DFT results

compound; symmetry; case; theory; result
YSe; I4/mmm, #139; selenium-site phosphorus (PSe), -2.4% biaxial strain in the (001) plane, 1/16 doping; DFT-PBEsol; electronic density of states near the Fermi level (within about 0.4 eV) 0.463 states/eV per atom
Fe2Re2HfMg; Pm, #6; neutral iron monovacancy (VFe) (site 1 of 3), simulation box of 36 atoms; DFT-PBEsol; "electronic density of states near the Fermi level (within about 0.4 eV) 0.910 states/eV per atom; spin polarization near EF -3.91 %; net μ_spin per cell 9.6 μ_B; largest on-site spin moment 1.245 μ_B"